Computed values

## near-interface Ga dangling bond with three As back-bonds at HfO2/GaAs(110), 0.9 Å into the GaAs from interface 1, its upper (110) face against HfO2
HSE results
remark: one site in one model; shallow levels aren't counted
stable charge state q at E_F = E_V (GaAs): 1 e
q(E_F = E_CBM), GaAs: -1 e

## dangling bond on a Ga atom back-bonded to two As and one O, near the interface between Al2O3 and GaAs(001) terminated by Ga, GaAs side, 0.7 Å from interface 1, i.e. the upper (001) face of GaAs with cation termination meeting Al2O3
HISS results
remark: one site in one model; shallow levels aren't counted
stable charge state q at E_F = E_V (GaAs): 1 e
q(E_F = E_CBM), GaAs: -1 e